First-principles data

Q: What does r2SCAN+rVV10 give for La-doped polar orthorhombic Hf₀.₅Zr₀.₅O₂ (Pca2₁) with La on 6.25% of cation sites and charge-compensating vacancies on 1.56% of O sites ((111) layer biaxially strained by +3%, one Hf₁₅Zr₁₅La₂O₆₃ quasirandom cell, no configurational averaging)?
A: The average Bader charge of La is 2.15 e, the average Bader charge of Hf is 2.73 e, the average Bader charge of Zr is 2.68 e and the average Bader charge of O is -1.36 e.

Q: What does r2SCAN+rVV10 give for tetragonal (P42/nmc) HfO2 with La on 12.5% of the cation sites and compensating vacancies on 3.12% of the O sites, with the dopants clustered on neighbouring sites (stress-free, Hf28La4O62 cell) (remark: the tetragonal cell is distorted, and is tetragonal only on average)?
A: The average Bader charge of La is 2.15 e, the average Bader charge of Hf is 2.72 e and the average Bader charge of O is -1.37 e.

Task: estimate the r2SCAN+rVV10 result for La-doped polar orthorhombic HfO₂ (Pca2₁) with La on 6.25% of cation sites and charge-compensating vacancies on 1.56% of O sites ((001) layer biaxially strained by -3%, one Hf₃₀La₂O₆₃ quasirandom cell, no configurational averaging).
Answer: average Bader charge of La 2.13 e, average Bader charge of Hf 2.71 e and average Bader charge of O -1.36 e

Q: What does r2SCAN+rVV10 give for the tetragonal P42/nmc phase of ZrO₂ with La (12.5% of cation sites) and Ce (6.25% of cation sites), charge-balanced by vacancies on 3.12% of the O sublattice (fully relaxed Zr₂₆La₄Ce₂O₆₂ supercell, one special quasi-random structure) (remark: the tetragonal cell is distorted, and is tetragonal only on average)?
A: The average Bader charge of La is 2.16 e, the average Bader charge of Zr is 2.68 e, the average Bader charge of Ce is 2.41 e and the average Bader charge of O is -1.34 e.